{"compound": "MeSH adsorbed on bare NiSi(010), in the setting Pnma, whose b is the shortest axis", "system": "coverage 0.89 per nm², intact", "method": "r²SCAN+rVV10", "remark": "the thin slab distorts; the surface is metastable, as it has a lower form; at best metastable, as a reacted form is lower in r2SCAN+rVV10", "shortest bond length between an S atom of the adsorbate and an Ni atom of the surface [angstrom]": 2.26, "largest Δr(S–H) upon adsorption [angstrom]": 0.007, "largest Δr(S–C) upon adsorption [angstrom]": 0.003, "largest Δr(C–H) upon adsorption [angstrom]": 0.002}